Relaxed structures from a DFT study of these cases:
- a Si vacancy with added H near the interface of Si3N4 on Si(001)
- a Si vacancy near the interface of Si3N4 on Si(001)

They can include metastable forms and reference structures, such as a clean host or a free molecule. Learned potentials proposed many of the starting structures, and made any amorphous part.

A periodic cell (H19N72Si162, charge +1), relaxed in r2SCAN:
253
Lattice="11.5491 0 0 0 11.5491 0 0.5542 0.4135 28.1478" pbc="T T T"
N 6.823 3.537 0.023
Si 6.554 8.958 0.026
N 11.37 5.057 0.095
N 6.538 10.645 0.119
H 0.033 6.035 0.256
N 4.006 3.989 0.436
N 4.134 0.247 0.548
Si 9.703 0.458 0.795
Si 9.74 8.468 0.915
Si 9.899 4.554 0.984
Si 2.453 3.496 1.131
Si 5.602 3.811 1.205
Si 2.527 11.541 1.218
Si 2.81 7.714 1.346
Si 5.617 11.419 1.399
Si 5.213 7.829 1.548
Si 9.955 2.355 2.232
Si 2.11 5.658 2.376
Si 9.762 6.378 2.389
Si 5.873 5.797 2.529
Si 9.642 10.174 2.474
Si 5.966 1.916 2.573
Si 2.158 9.639 2.573
Si 2.255 1.819 2.693
Si 5.706 9.674 2.928
Si 8.017 2.126 3.737
Si 0.165 6.012 3.74
Si 0.192 2.112 3.808
Si 7.869 6.01 3.799
Si 0.096 9.838 3.788
Si 3.96 5.735 3.918
Si 7.826 9.801 3.951
Si 4.13 1.899 4.064
Si 3.835 9.696 4.23
Si 0.163 0.177 5.219
Si 7.892 0.218 5.24
Si 7.926 4.027 5.156
Si 0.173 4.053 5.161
Si 0.158 7.877 5.184
Si 4.045 3.882 5.334
Si 3.944 7.659 5.348
Si 7.843 7.842 5.273
Si 3.999 0.081 5.505
Si 9.806 0.112 6.633
Si 2.067 3.959 6.611
Si 6.017 3.958 6.61
Si 9.818 3.971 6.582
Si 5.926 7.77 6.648
Si 9.796 7.787 6.604
Si 2.015 0.136 6.718
Si 6.007 0.119 6.704
Si 2.02 7.777 6.656
Si 9.807 2.048 7.999
Si 2.055 2.07 8.039
Si 5.977 2.061 8.031
Si 2.062 5.857 8.012
Si 5.969 5.854 8.022
Si 9.804 5.863 8.001
Si 2.073 9.699 8.013
Si 5.962 9.694 8.015
Si 9.799 9.699 8
Si 4.019 2.041 9.371
Si 7.888 2.021 9.403
Si 11.713 2.041 9.416
Si 7.886 5.826 9.402
Si 11.719 5.825 9.395
Si 4.01 5.85 9.36
Si 4.017 9.688 9.362
Si 7.871 9.659 9.39
Si 11.724 9.657 9.392
Si 4.025 11.618 10.695
Si 7.846 11.606 10.727
Si 11.754 11.607 10.705
Si 7.884 3.92 10.819
Si 11.745 3.948 10.814
Si 4.012 3.952 10.763
Si 7.851 7.737 10.785
Si 11.745 7.726 10.789
Si 4.034 7.756 10.759
Si 9.818 11.597 12.008
Si 9.8 7.695 12.119
Si 2.129 11.594 12.083
Si 5.905 11.561 12.108
Si 2.133 3.93 12.196
Si 5.911 3.903 12.159
Si 9.837 3.937 12.175
Si 2.132 7.679 12.177
Si 5.924 7.695 12.184
Si 9.836 1.925 13.398
Si 9.799 9.702 13.383
Si 2.152 1.942 13.482
Si 5.826 1.931 13.464
Si 5.924 9.635 13.52
Si 2.164 9.678 13.481
Si 5.907 5.771 13.621
Si 9.811 5.85 13.594
Si 2.19 5.804 13.678
Si 7.852 1.918 14.598
Si 11.725 9.357 14.625
Si 11.764 1.917 14.774
Si 7.928 9.638 14.779
Si 3.961 1.867 14.995
Si 7.855 5.769 14.96
Si 11.756 5.944 14.958
Si 4.025 9.551 14.965
Si 4.094 5.714 15.207
Si 11.603 3.856 16.037
Si 7.886 11.641 16.003
Si 7.821 3.675 16.099
Si 8.001 7.766 16.21
Si 3.943 11.441 16.357
Si 4.327 7.741 16.515
Si 0.404 7.863 16.502
Si 3.98 3.636 16.611
Si 11.833 0.694 16.811
H 9.825 9.715 17.243
Si 9.736 3.201 17.34
N 1.541 8.931 17.289
Si 9.879 8.22 17.45
Si 1.84 10.635 17.382
Si 9.601 0.717 17.501
Si 6.064 11.572 17.495
Si 1.697 3.503 17.622
Si 6.287 8.389 17.624
Si 6.154 3.14 17.687
H 1.055 6.824 17.678
N 3.647 7.525 18.116
H 2.088 1.273 18.323
N 1.185 1.763 18.27
N 6.295 10.031 18.276
N 6.291 1.48 18.497
Si 2.063 7.896 18.644
N 9.773 4.12 18.871
N 6.64 4.287 18.942
N 1.294 4.618 18.882
N 6.17 7.325 18.997
H 7.008 10.07 19.018
N 4.087 5.166 19.362
Si 4.587 6.843 19.396
H 6.995 7.008 19.485
Si 9.905 11.158 19.576
Si 8.204 4.11 19.686
Si 11.31 4.405 19.732
Si 9.856 8.726 19.732
N 11.173 9.922 19.716
Si 1.298 10.41 19.672
N 2.38 9.174 19.923
Si 2.456 5.236 20.041
Si 0.571 1.478 20.111
N 1.815 6.837 20.094
Si 6.423 1.716 20.243
Si 5.351 4.322 20.176
N 8.723 10.07 20.175
N 10.532 0.918 20.424
H 9.864 1.674 20.572
N 7.832 2.655 20.635
N 0.405 3.048 20.606
N 5.093 2.74 20.684
N 1.582 11.768 20.751
H 3.924 10.323 20.897
N 9.183 7.778 21.023
H 6.056 8.757 21.035
N 8.365 5.097 21.104
N 4.196 7.275 21.096
Si 2.631 7.997 21.13
N 10.977 5.225 21.251
N 6.014 0.639 21.543
Si 8.269 9.234 21.645
N 2.885 4.697 21.687
N 5.69 5.146 21.663
H 6.498 5.755 21.694
Si 9.566 6.209 21.71
N 6.549 9.287 21.752
N 3.956 10.584 21.886
Si 8.269 3.642 22.015
Si 11.219 3.624 22.025
Si 4.887 1.876 22.166
Si 4.21 5.862 22.156
Si 2.634 11.684 22.19
N 3.16 1.772 22.31
Si 5.665 10.663 22.306
N 9.775 2.895 22.394
H 11.42 8.878 22.419
Si 2.47 3.318 22.719
N 2.271 8.287 22.747
H 10.967 11.647 22.782
N 11.202 8.018 22.911
N 0.807 3.159 23.164
N 8.907 9.573 23.251
N 9.277 6.432 23.446
N 7.947 3.841 23.722
Si 1.082 7.544 23.694
N 2.062 11.003 23.715
N 5.421 2.095 23.818
Si 9.777 8.113 23.822
N 10.853 11.572 23.793
N 8.211 1.004 23.861
Si 9.097 2.472 23.909
N 4.171 6.101 23.875
N 1.343 5.921 24.007
N 6.036 10.896 24.005
Si 2.627 9.376 24.06
H 4.357 7.976 24.169
Si 9.197 11.127 24.181
N 3.088 3.676 24.264
Si 6.574 0.947 24.454
Si 8.356 5.352 24.498
H 0.561 5.461 24.469
N 4.237 8.926 24.519
Si 2.788 5.332 24.708
Si 0.774 11.634 24.735
Si 11.99 2.848 24.793
N 7.016 6.347 24.875
Si 4.42 2.885 25.026
Si 5.444 5.738 24.981
N 10.289 2.578 25.051
N 1.384 8.557 25.08
Si 5.485 9.819 25.236
N 1.278 1.578 25.496
N 10.105 8.447 25.517
N 5.189 4.23 25.747
N 11.938 4.194 25.849
N 8.797 10.876 25.856
N 9.082 4.907 26.025
N 11.912 10.77 26.101
N 6.559 1.053 26.197
Si 10.313 3.781 26.238
Si 11.693 9.087 26.152
N 3.898 1.808 26.281
N 6.966 8.873 26.27
Si 8.817 9.257 26.335
Si 6.745 7.118 26.437
N 2.776 5.417 26.455
N 5.149 6.605 26.541
N 4.696 10.626 26.482
Si 2.281 1.777 26.918
H 3.944 10.114 26.923
Si 7.98 0.415 27.038
Si 5 0.685 26.968
Si 4.407 5.137 27.045
Si 1.391 4.642 27.137
H 10.318 3.283 27.614
Si 8.545 5.094 27.69
N 7.75 6.596 27.689
Si 11.994 11.095 27.786
N 9.019 1.348 27.911
N 2.028 3.241 27.913
N 11.617 9.258 27.945
N 8.843 9.01 28.04
N 2.021 11.932 27.968
H 7.727 2.986 28.125
H 8.352 7.319 28.073
H 2.973 8.284 28.063

A periodic cell (H19N72Si162, charge +1), relaxed in r2SCAN:
253
Lattice="11.5491 0 0 0 11.5491 0 0.5542 0.4135 28.1478" pbc="T T T"
N 6.836 3.534 0.031
Si 6.563 8.953 0.024
N 11.384 5.052 0.098
N 6.552 10.64 0.124
H 0.048 6.03 0.254
N 4.016 3.985 0.441
N 4.145 0.239 0.554
Si 9.714 0.456 0.79
Si 9.748 8.466 0.917
Si 9.911 4.554 0.983
Si 2.463 3.491 1.131
Si 5.612 3.81 1.207
Si 2.537 11.536 1.221
Si 2.816 7.716 1.345
Si 5.629 11.415 1.402
Si 5.219 7.83 1.548
Si 9.962 2.356 2.229
Si 2.115 5.659 2.371
Si 9.769 6.381 2.387
Si 5.879 5.8 2.527
Si 9.648 10.177 2.473
Si 5.973 1.916 2.575
Si 2.163 9.639 2.577
Si 2.262 1.818 2.695
Si 5.713 9.674 2.931
Si 8.024 2.132 3.736
Si 0.171 6.019 3.736
Si 0.197 2.118 3.806
Si 7.874 6.019 3.795
Si 0.099 9.845 3.787
Si 3.963 5.744 3.913
Si 7.832 9.809 3.953
Si 4.135 1.905 4.064
Si 3.84 9.704 4.231
Si 0.164 0.185 5.217
Si 7.894 0.228 5.24
Si 7.929 4.038 5.151
Si 0.174 4.062 5.155
Si 0.159 7.885 5.181
Si 4.044 3.894 5.329
Si 3.945 7.667 5.347
Si 7.846 7.85 5.272
Si 4 0.09 5.506
Si 9.807 0.124 6.632
Si 2.066 3.972 6.605
Si 6.016 3.978 6.601
Si 9.82 3.983 6.577
Si 5.926 7.783 6.644
Si 9.798 7.798 6.602
Si 2.014 0.149 6.717
Si 6.008 0.136 6.704
Si 2.02 7.79 6.653
Si 2.05 2.088 8.033
Si 5.97 2.088 8.021
Si 9.806 2.064 7.996
Si 2.058 5.87 8.008
Si 5.966 5.87 8.019
Si 9.804 5.875 7.998
Si 2.07 9.712 8.01
Si 5.96 9.708 8.009
Si 9.798 9.711 7.997
Si 4.013 2.07 9.363
Si 7.88 2.052 9.389
Si 11.711 2.064 9.414
Si 7.885 5.839 9.397
Si 11.717 5.838 9.394
Si 4.003 5.866 9.356
Si 4.014 9.708 9.356
Si 7.867 9.676 9.385
Si 11.721 9.675 9.39
Si 4.02 11.646 10.679
Si 7.824 11.636 10.7
Si 11.748 11.629 10.699
Si 7.883 3.942 10.822
Si 3.999 3.976 10.767
Si 11.74 3.967 10.821
Si 11.741 7.743 10.785
Si 4.027 7.775 10.75
Si 7.845 7.752 10.778
Si 9.791 11.662 11.97
Si 9.796 7.71 12.115
Si 2.131 11.64 12.071
Si 5.893 11.586 12.096
Si 5.903 3.911 12.151
Si 2.122 3.954 12.213
Si 9.835 3.966 12.186
Si 2.127 7.698 12.175
Si 5.915 7.695 12.175
Si 9.718 9.763 13.311
Si 9.83 1.954 13.406
Si 5.816 1.946 13.463
Si 2.138 1.966 13.501
Si 5.915 9.643 13.488
Si 2.192 9.721 13.456
Si 5.902 5.771 13.615
Si 9.816 5.881 13.616
Si 2.189 5.838 13.698
Si 11.675 9.495 14.462
Si 7.839 1.942 14.597
Si 11.747 1.949 14.792
Si 7.894 9.665 14.764
Si 3.958 1.874 14.999
Si 7.845 5.766 14.958
Si 11.764 5.984 15.003
Si 4.047 9.558 14.966
Si 4.099 5.665 15.213
Si 7.852 11.661 15.995
Si 7.826 3.685 16.116
Si 11.633 3.885 16.062
Si 7.964 7.78 16.175
Si 11.762 8.075 16.297
Si 3.935 11.449 16.362
Si 4.337 7.671 16.525
H 2.401 8.738 16.483
Si 3.96 3.6 16.655
Si 11.816 0.8 16.892
N 1.596 8.961 17.09
Si 9.753 3.206 17.338
H 9.612 9.806 17.272
Si 9.791 8.32 17.448
Si 1.833 10.761 17.406
Si 9.561 0.724 17.486
Si 6.049 11.579 17.5
Si 6.268 8.396 17.626
Si 6.158 3.138 17.696
Si 1.668 3.369 17.683
H 0.805 7.019 18.019
N 3.563 7.465 18.097
N 0.982 1.803 18.257
N 6.271 10.032 18.277
N 6.296 1.475 18.505
Si 1.962 7.758 18.709
N 9.8 4.101 18.879
N 1.333 4.58 18.891
N 6.666 4.275 18.952
N 6.132 7.308 18.966
H 6.954 10.063 19.046
N 4.115 5.135 19.381
Si 4.551 6.822 19.389
H 6.947 7.007 19.482
N 11.162 9.918 19.632
Si 9.89 11.173 19.56
Si 8.234 4.088 19.691
Si 11.347 4.366 19.744
Si 9.851 8.737 19.74
Si 1.292 10.398 19.659
N 2.268 9.077 19.902
Si 0.6 1.476 20.005
Si 2.489 5.153 20.073
Si 5.388 4.309 20.194
N 1.871 6.738 20.191
N 8.73 10.07 20.198
Si 6.44 1.701 20.253
N 10.563 0.898 20.413
H 9.908 1.656 20.596
N 7.853 2.635 20.642
N 0.442 3.018 20.628
N 5.122 2.729 20.704
N 1.593 11.742 20.723
H 3.973 10.351 20.853
N 9.2 7.763 21.02
N 8.388 5.077 21.108
N 4.236 7.275 21.105
Si 2.647 7.956 21.151
H 6.015 8.64 21.167
N 10.998 5.195 21.262
N 6.022 0.614 21.546
N 2.94 4.64 21.71
N 5.727 5.139 21.677
H 6.532 5.753 21.698
Si 9.593 6.186 21.709
Si 8.274 9.217 21.655
N 6.555 9.26 21.77
N 3.959 10.551 21.855
Si 8.292 3.623 22.019
Si 11.244 3.587 22.031
Si 4.899 1.856 22.172
Si 4.24 5.842 22.163
Si 2.632 11.658 22.161
N 3.174 1.738 22.316
Si 5.666 10.639 22.306
N 9.794 2.869 22.404
H 11.443 8.874 22.439
Si 2.49 3.28 22.737
N 2.291 8.269 22.761
H 10.974 11.663 22.781
N 11.219 8.007 22.917
N 0.826 3.138 23.183
N 8.921 9.558 23.257
N 9.293 6.421 23.446
N 7.966 3.828 23.727
Si 1.098 7.525 23.7
N 2.074 10.983 23.705
N 5.436 2.084 23.823
Si 9.792 8.099 23.825
N 10.867 11.565 23.792
N 8.222 0.989 23.866
Si 9.112 2.456 23.917
N 4.188 6.084 23.881
N 1.361 5.901 24.004
N 6.034 10.886 24.007
Si 2.636 9.361 24.069
H 4.364 7.96 24.182
Si 9.213 11.115 24.183
N 3.102 3.652 24.282
Si 6.584 0.933 24.454
Si 8.372 5.341 24.498
H 0.576 5.432 24.451
N 4.248 8.914 24.523
Si 2.804 5.311 24.708
Si 0.792 11.62 24.729
Si 12 2.83 24.805
N 7.032 6.336 24.878
Si 4.439 2.871 25.035
Si 5.462 5.723 24.985
N 10.299 2.561 25.066
N 1.397 8.537 25.088
Si 5.494 9.808 25.24
N 1.293 1.561 25.503
N 10.117 8.434 25.522
N 5.207 4.218 25.757
N 11.948 4.18 25.856
N 8.814 10.867 25.861
N 9.096 4.9 26.029
N 11.93 10.756 26.097
N 6.57 1.037 26.198
Si 10.324 3.771 26.244
Si 11.705 9.074 26.155
N 3.914 1.795 26.29
N 6.978 8.866 26.273
Si 8.83 9.248 26.337
Si 6.758 7.109 26.438
N 2.789 5.408 26.456
N 5.163 6.596 26.544
N 4.71 10.61 26.493
Si 2.295 1.767 26.921
H 3.953 10.101 26.929
Si 7.993 0.407 27.038
Si 5.013 0.67 26.974
Si 4.419 5.129 27.046
Si 1.404 4.634 27.138
H 10.329 3.283 27.624
Si 8.557 5.09 27.691
N 7.761 6.591 27.694
Si 12.006 11.089 27.782
N 9.026 1.346 27.912
N 2.041 3.233 27.916
N 11.626 9.254 27.948
N 8.852 9.004 28.043
N 2.032 11.924 27.973
H 7.738 2.982 28.131
H 8.364 7.315 28.075
H 2.979 8.292 28.063

A periodic cell (H19N72Si162, charge +1), relaxed in r2SCAN:
253
Lattice="11.5491 0 0 0 11.5491 0 0.5542 0.4135 28.1478" pbc="T T T"
N 6.824 3.534 0.022
Si 6.554 8.955 0.034
N 11.371 5.057 0.092
N 6.536 10.642 0.118
H 0.043 6.031 0.267
N 4.007 3.984 0.434
N 4.133 0.241 0.545
Si 9.702 0.455 0.798
Si 9.74 8.462 0.921
Si 9.901 4.552 0.984
Si 2.455 3.495 1.134
Si 5.603 3.809 1.205
Si 2.526 11.536 1.218
Si 2.811 7.713 1.348
Si 5.615 11.417 1.4
Si 5.213 7.825 1.552
Si 9.956 2.353 2.232
Si 2.112 5.656 2.378
Si 9.763 6.374 2.391
Si 5.875 5.793 2.53
Si 9.642 10.172 2.475
Si 5.967 1.914 2.573
Si 2.158 9.636 2.575
Si 2.256 1.816 2.692
Si 5.707 9.673 2.929
Si 8.018 2.124 3.738
Si 0.167 6.009 3.742
Si 0.193 2.11 3.808
Si 7.87 6.008 3.801
Si 0.097 9.837 3.79
Si 3.962 5.733 3.92
Si 7.827 9.8 3.954
Si 4.13 1.896 4.064
Si 3.836 9.694 4.231
Si 0.164 0.176 5.22
Si 7.894 0.217 5.242
Si 0.174 4.05 5.162
Si 7.928 4.024 5.158
Si 0.159 7.875 5.185
Si 4.046 3.879 5.335
Si 3.947 7.658 5.35
Si 7.845 7.84 5.274
Si 4.001 11.628 5.506
Si 9.808 0.111 6.635
Si 2.068 3.957 6.612
Si 6.019 3.956 6.611
Si 9.82 3.969 6.583
Si 5.928 7.769 6.649
Si 9.799 7.785 6.606
Si 2.017 0.135 6.719
Si 6.009 0.119 6.706
Si 2.022 7.776 6.657
Si 9.811 2.047 8.002
Si 2.057 2.069 8.041
Si 5.98 2.061 8.034
Si 2.064 5.854 8.012
Si 5.972 5.851 8.022
Si 9.807 5.861 8.002
Si 2.075 9.697 8.014
Si 5.965 9.693 8.015
Si 9.802 9.697 8.002
Si 4.022 2.043 9.372
Si 7.892 2.022 9.406
Si 11.716 2.041 9.419
Si 4.012 5.849 9.359
Si 7.889 5.823 9.402
Si 11.723 5.823 9.396
Si 4.02 9.689 9.361
Si 7.873 9.659 9.391
Si 11.727 9.656 9.394
Si 4.029 11.619 10.696
Si 7.85 11.605 10.729
Si 11.758 11.606 10.707
Si 7.891 3.921 10.824
Si 11.75 3.947 10.819
Si 4.014 3.953 10.765
Si 7.851 7.734 10.783
Si 11.749 7.724 10.789
Si 4.037 7.756 10.754
Si 9.822 11.6 12.011
Si 9.8 7.691 12.114
Si 2.134 11.601 12.085
Si 5.908 11.562 12.108
Si 2.137 3.929 12.203
Si 5.913 3.904 12.158
Si 9.845 3.935 12.182
Si 2.138 7.679 12.176
Si 5.923 7.691 12.182
Si 9.849 1.922 13.408
Si 9.797 9.696 13.375
Si 2.153 1.943 13.493
Si 5.829 1.934 13.462
Si 5.923 9.631 13.513
Si 2.177 9.681 13.478
Si 5.905 5.769 13.623
Si 9.821 5.853 13.598
Si 2.2 5.808 13.681
Si 7.855 1.921 14.593
Si 11.731 9.362 14.606
Si 11.768 1.925 14.794
Si 7.926 9.632 14.77
Si 3.97 1.873 14.997
Si 7.858 5.764 14.954
Si 11.771 5.964 14.962
Si 4.033 9.556 14.969
Si 4.096 5.7 15.219
Si 11.631 3.875 16.036
Si 7.874 11.636 15.987
Si 7.828 3.677 16.099
Si 8.006 7.76 16.203
Si 3.959 11.451 16.357
Si 4.34 7.739 16.509
Si 0.422 7.918 16.497
Si 3.962 3.618 16.635
Si 11.855 0.769 16.887
Si 9.751 3.207 17.323
N 1.551 8.983 17.308
H 9.805 9.718 17.255
Si 9.884 8.22 17.439
Si 1.87 10.708 17.379
Si 9.59 0.712 17.458
Si 6.069 11.572 17.487
Si 6.297 8.39 17.621
Si 6.154 3.143 17.675
Si 1.669 3.405 17.662
H 1.086 6.858 17.681
N 3.663 7.54 18.117
N 0.994 1.822 18.255
N 6.299 10.032 18.273
N 6.3 1.48 18.491
Si 2.074 7.899 18.63
N 9.788 4.12 18.865
N 6.654 4.288 18.936
N 1.31 4.609 18.877
N 6.181 7.335 19.004
H 7.016 10.071 19.011
N 4.103 5.175 19.362
Si 4.597 6.852 19.397
H 7.008 6.992 19.471
Si 9.882 11.161 19.528
Si 1.287 10.364 19.601
Si 8.221 4.108 19.674
Si 11.325 4.412 19.727
Si 9.851 8.72 19.72
N 11.165 9.923 19.7
Si 0.517 1.554 19.926
N 2.392 9.18 19.939
Si 2.464 5.235 20.022
N 1.821 6.839 20.089
Si 6.439 1.717 20.227
Si 5.369 4.33 20.167
N 8.725 10.065 20.168
N 10.528 0.911 20.393
H 9.853 1.654 20.58
N 7.85 2.649 20.625
N 0.41 3.052 20.611
N 5.115 2.747 20.681
H 3.9 10.286 20.915
N 1.409 11.699 20.894
N 9.194 7.778 21.023
H 6.08 8.774 21.009
N 8.375 5.092 21.098
N 4.2 7.278 21.101
Si 2.631 7.987 21.132
N 10.984 5.224 21.257
H 0.566 11.442 21.424
N 6.029 0.641 21.536
Si 8.282 9.233 21.642
N 2.892 4.692 21.676
N 5.701 5.148 21.661
H 6.504 5.762 21.694
Si 9.572 6.204 21.708
N 6.562 9.284 21.748
N 3.976 10.584 21.891
Si 8.278 3.637 22.004
Si 11.222 3.617 22.022
Si 4.217 5.857 22.149
Si 4.913 1.885 22.155
N 3.175 1.767 22.276
Si 5.692 10.665 22.3
Si 2.698 11.679 22.27
N 9.781 2.88 22.395
H 11.418 8.87 22.419
Si 2.472 3.319 22.703
H 10.868 0.37 22.838
N 2.271 8.292 22.751
N 11.203 8.014 22.918
N 0.813 3.144 23.161
N 8.912 9.571 23.254
N 9.276 6.43 23.444
N 7.95 3.841 23.714
Si 1.084 7.538 23.694
N 2.079 11.001 23.749
N 5.422 2.087 23.816
Si 9.776 8.107 23.825
N 10.852 11.591 23.804
N 8.216 1.003 23.864
Si 9.095 2.478 23.912
N 4.173 6.094 23.87
N 1.348 5.914 24
N 6.046 10.89 24.002
Si 2.634 9.356 24.082
H 4.375 7.975 24.151
Si 9.194 11.121 24.19
N 3.093 3.664 24.251
Si 6.579 0.943 24.455
Si 8.355 5.351 24.495
H 0.566 5.457 24.466
N 4.247 8.916 24.523
Si 2.793 5.322 24.7
Si 11.993 2.852 24.794
Si 0.772 11.642 24.752
N 7.016 6.345 24.873
N 10.292 2.584 25.048
Si 4.423 2.881 25.023
Si 5.445 5.735 24.977
N 1.385 8.546 25.088
Si 5.496 9.812 25.237
N 1.278 1.581 25.502
N 10.104 8.44 25.52
N 5.191 4.226 25.742
N 11.94 4.197 25.848
N 8.794 10.868 25.86
N 9.081 4.906 26.022
N 11.902 10.762 26.099
N 6.56 1.05 26.196
Si 10.315 3.784 26.238
Si 11.691 9.078 26.158
N 3.899 1.804 26.278
N 6.965 8.869 26.268
Si 8.814 9.249 26.34
N 2.78 5.407 26.447
Si 6.744 7.113 26.436
N 5.149 6.599 26.538
N 4.696 10.624 26.472
Si 2.283 1.777 26.924
H 3.959 10.103 26.93
Si 7.98 0.411 27.041
Si 5 0.681 26.968
Si 4.41 5.131 27.042
Si 1.394 4.641 27.137
H 10.322 3.28 27.611
Si 8.545 5.092 27.689
N 7.749 6.593 27.687
Si 11.99 11.092 27.788
N 9.02 1.345 27.91
N 2.029 3.24 27.913
N 11.616 9.254 27.946
N 8.842 9.005 28.044
N 2.019 11.927 27.965
H 7.73 2.983 28.126
H 8.347 7.316 28.078
H 2.976 8.283 28.063
